HSE06 predicts that monoclinic Sr5MgS6 [C2/m] (+1.2% axial strain in the [010] direction) (remark: without LO-TO splitting) has a highest-frequency Γ mode without LO–TO splitting of 263 cm^-1.
r²SCAN predicts that orthorhombic NbNi2 [Immm] (+3.6% (001) biaxial strain) (remark: without LO-TO splitting) has a highest-frequency Γ mode without LO–TO splitting of 232 cm^-1.
r²SCAN gives HfTi2Fe [Immm] (remark: without LO-TO splitting) a highest-frequency Γ mode without LO–TO splitting of 259 cm^-1.
PET-OMat-S (machine-learned potential) predicts that Sc2InN [P63/mmc] (remark: without LO-TO splitting) has a highest-frequency Γ mode without LO–TO splitting of 459 cm^-1.
HSE06 gives tetragonal RhAg4 [I4/m] (-1.2% axial strain in the [001] direction) (remark: without LO-TO splitting) a highest-frequency Γ mode without LO–TO splitting of 167 cm^-1.
r²SCAN gives trigonal lanthanum oxyselenide [P-3m1] (remark: without LO-TO splitting) a highest-frequency Γ mode without LO–TO splitting of 391 cm^-1.
GGA-PBEsol gives CdZn4Te5 [I-4m2] (remark: without LO-TO splitting) a highest-frequency Γ mode without LO–TO splitting of 195 cm^-1.
PET-MAD-S 1.6 (machine-learned potential) predicts that InGaBSb3 [Cc] (remark: without LO-TO splitting) has a highest-frequency Γ mode without LO–TO splitting of 524 cm^-1.
r²SCAN predicts that Heusler MnCo2Si [Fm-3m] (+1.5% (110) biaxial strain) (remark: without LO-TO splitting) has a highest-frequency Γ mode without LO–TO splitting of 334 cm^-1.
PET-OMat-S+D3(BJ) (machine-learned potential) gives monoclinic ordered In1.5Al0.5S3 [Cm] (at a pressure of 4 GPa) (remark: doubtful; without LO-TO splitting) a highest-frequency Γ mode without LO–TO splitting of 545 cm^-1.
PET-MAD-S 1.6 (machine-learned potential) predicts that orthorhombic In6P3As2Sb [Pmm2] (remark: without LO-TO splitting) has a highest-frequency Γ mode without LO–TO splitting of 313 cm^-1.
GFN1-xTB (tight binding) gives trigonal NbTiSSe3 [P3m1] (remark: doubtful: it relaxed to a cell whose proportions differ from the given one's by over 8%; without LO-TO splitting) a highest-frequency Γ mode without LO–TO splitting of 319 cm^-1.
r2SCAN+D3(BJ) gives monoclinic ordered Hf0.5Ti0.5Se2 [P2/m] (-2% (100) biaxial strain) (remark: without LO-TO splitting) a highest-frequency Γ mode without LO–TO splitting of 288 cm^-1.
Stillinger-Weber (force field) gives rhombohedral Cd4ZnSe2Te3 [R3m] (remark: without LO-TO splitting) a highest-frequency Γ mode without LO–TO splitting of 289 cm^-1.
HSE06 predicts that orthorhombic Y2IrSi [Amm2] (+2% axial strain in the [001] direction) (remark: without LO-TO splitting) has a highest-frequency Γ mode without LO–TO splitting of 335 cm^-1.
r²SCAN gives tetragonal Hf2Si2SeS [P4mm] (in the Hf2Ge2SeS lattice) (remark: without LO-TO splitting) a highest-frequency Γ mode without LO–TO splitting of 333 cm^-1.